[r2SCAN meta-GGA] Pt-Cu-Sn compound Pt6Cu5Sn (No. 65): Pt–Cu nearest-neighbor distance = 2.62 Å, Pt–Sn nearest-neighbor distance = 2.71 Å
[r2SCAN meta-GGA] nickel arsenic sulfide (No. 31): Ni–S nearest-neighbor distance = 2.30 Å, As–S nearest-neighbor distance = 2.31 Å
[r2SCAN meta-GGA] Ta-Mn-Fe compound Ta3MnFe2 (No. 65): Ta–Mn nearest-neighbor distance = 2.63 Å, Ta–Fe nearest-neighbor distance = 2.64 Å
[r2SCAN meta-GGA] CmCO (C2/m): nearest-neighbour C–C distance = 1.25 Å, nearest-neighbour distance d(Cm–O) = 2.32 Å
[r2SCAN+rVV10] potassium gallium bromide KGaBr3 (No. 11): Ga–Br nearest-neighbor distance = 2.40 Å, K–Br nearest-neighbor distance = 3.17 Å
[r2SCAN meta-GGA] U4PS3 (No. 166): U–P nearest-neighbor distance = 2.80 Å, U–S nearest-neighbor distance = 2.80 Å
[r2SCAN+U] potassium copper mercury fluoride K3Cu2HgF9 (No. 5): Cu–F nearest-neighbor distance = 1.89 Å, Hg–F nearest-neighbor distance = 2.22 Å, K–F nearest-neighbor distance = 2.64 Å
[r2SCAN+rVV10] potassium holmium erbium selenide K3Ho2ErSe6 (No. 12): Er–Se nearest-neighbor distance = 2.85 Å, Ho–Se nearest-neighbor distance = 2.86 Å, K–Se nearest-neighbor distance = 3.26 Å